First-principles data

Within r2SCAN, tetragonal Mg₅Ge₃ (space group No. 140) is found to have an incompressibility of 55 GPa. Within r2SCAN, orthorhombic Rh₆Mg₅As (space group No. 71) is found to have an incompressibility of 140 GPa. Within r2SCAN+rVV10, orthorhombic scandium(III) telluride (space group No. 43) is found to have an incompressibility of 36 GPa. tetragonal ordered ZnGa₀.₅Al₄.₅ (space group No. 123) was studied in r2SCAN, where its incompressibility equals 88 GPa.